First-principles data

When a (100) slab of Zn2Ag2Ca (I4/mmm) (thickness t = 8.3 Å) is calculated with HSE06 hybrid DFT, the E_vac − EF is 3.6 eV.

When a (001) slab of Mn3P (Cmcm) (thickness t = 5.2 Å) is calculated with r2SCAN meta-GGA (remark: not the ground state), the nearest-neighbor distance averaged over all atoms is 2.405 Å, the z_max − z_min of the slab's atomic positions is 3.863 Å and the minimum nearest-neighbour distance is 2.337 Å.

We ran PET-OMat-S (machine-learned potential) on a Si_Al center (12-fold site) in Al5PtTi (P4/mmm) (sublattice concentration 1/20) and found that its substitutional energy is 0.6 eV.

We ran DFT-LDA on a neutral V_Ba center (site 1 of 2) in Ti2ZrBa3O9 (P-3m1) (30-atom supercell) and found that its calculated width of the largest electronic gap close to EF is 2.276 eV and its calculated electronic gap between occupied and empty levels is 0.000 eV.